- diamond cubic Si (space group Fd-3m), C on Si's site next to Sb on Si's site, charge 0, spin 1/2, about C3v symmetry, nucleus: Si with 1 C at 1.94 Å and 3 Si at 2.36 to 2.41 Å, 1.94 Å from the atom with the most spin, mean of 3 alike: DD-PBE0 on HSE06 geometries (remark: the isotropic part lacks core polarization) isotropic hyperfine interaction with the ²⁹Si nucleus 7.21 MHz, axial spin-dipolar term b of the ²⁹Si A-tensor (A∥ = a_iso + 2b) -0.60 MHz
- sinoite (disilicon dinitride oxide), silicon-site vacancy, charge +1, spin 1/2, about C1 symmetry, nucleus: Si with 1 O at 1.62 Å and 3 N at 1.72 to 1.73 Å, 4.3 Å from the atom with the most spin: hybrid DFT (HSE06) (remark: the state is in doubt; the isotropic part lacks core polarization) isotropic hyperfine interaction with the ²⁹Si nucleus 1.23 MHz, axial spin-dipolar term b of the ²⁹Si A-tensor (A∥ = a_iso + 2b) -0.14 MHz